| crystal | space group | system | method | remark | specific surface energy [J m-2] | measured |
|---|---|---|---|---|---|---|
| monoclinic cobalt monogermanide (100) surface | - | 5.7 Å thick film | PET-OMat-S (machine-learned potential) | - | 1.67 | - |
| C16 Zr2Ni (101) surface | - | 4.1 Å thick film | EAM (force field) | - | 1.96 | - |
| tetragonal LaCoSi (100) surface | P4/nmm | 8.0 Å thick film | DFT (r2SCAN) | - | 1.26 | - |
| trigonal RuAl2 (10-10) surface | P-3m1 | 9.9 Å thick film | DFT (r2SCAN) | doubtful: it includes the strain energy of another functional's geometry | 1.72 | - |
| orthorhombic TiNbO4 (010) surface | Cmmm | 6.7 Å thick film | DFT (r2SCAN) | - | 0.71 | - |
| orthorhombic caesium triiodide (001) surface | Pnma | 15.7 Å thick film | PW91 | doubtful: it includes the strain energy of another functional's geometry | 0.07 | - |
| alpha-quartz GeO2 | P3221 | (0001) surface, 7.6 Å film | DFT-PBEsol | - | 0.81 | - |
| rhombohedral AlVC2 (11-20) surface | R3m | 8.1 Å thick film | DFT (LDA) | doubtful: it includes the strain energy of another functional's geometry | 2.32 | - |
| tetragonal MnGaGe (100) surface | P4/nmm | 9.9 Å thick film | DFT-PBE | - | 1.05 | - |
| tetragonal strontium iron arsenide (101) surface | I4/mmm | 3.8 Å thick film | DFT-PBE | doubtful | 1.10 | - |
| orthorhombic WMo2Si6 (010) surface | Immm | 7.8 Å thick film | MACE-MPA-0 (machine-learned potential) | - | 2.34 | - |
| orthorhombic TaNiB2 (001) surface | Pnma | 4.1 Å thick film | DFT (r2SCAN) | - | 3.05 | - |
| orthorhombic In2GaAs3 (100) surface | Imm2 | 8.5 Å thick film | DFT (LDA) | doubtful: it includes the strain energy of another functional's geometry | 0.65 | - |
| rhombohedral CSi3 (11-20) surface | R3m | 8.3 Å thick film | DFT-PBEsol | - | 1.04 | - |
| tetragonal titanium monoaluminide (100) surface | P4/nmm | 9.8 Å thick film | EAM (force field) | - | 1.37 | - |
| rhombohedral Ti2CN (10-10) surface | R-3m | 4.3 Å thick film | DFT (r2SCAN) | - | 3.54 | - |
| In2GaAlP4 | Cm | (010) surface, 10.0 Å film | BLYP | doubtful: it includes the strain energy of another functional's geometry | 0.53 | - |
| bcc niobium metal (001) surface | - | 16.5 Å thick film | rev-vdW-DF2 | doubtful: it includes the strain energy of another functional's geometry | 2.60 | Nb (Im-3m): mean surface energy = 2.1 J/m² (high temperature, near melting point) |
| B20 RuGe (001) surface | - | 7.2 Å thick film | DFT-PBE | - | 1.63 | - |
| ε-FeSi-type nickel monosilicide (001) surface | - | 9.0 Å thick film | DFT-PBE | - | 0.84 | - |
| PdAu | R-3m | (11-20) surface, 5.7 Å film | DFT-PBE | - | 1.30 | - |
| monoclinic CsK4 (010) surface | C2/m | 11.0 Å thick film | DFT (r2SCAN) | - | 0.10 | - |
| TiSnS4 | Imma | (110) surface, 10.2 Å film | PET-MAD-S 1.6 (machine-learned potential) | - | 0.42 | - |
| monoclinic Li2GaAlO4 (010) surface | C2/m | 7.1 Å thick film | MACE-MPA-0 (machine-learned potential) | - | 1.64 | - |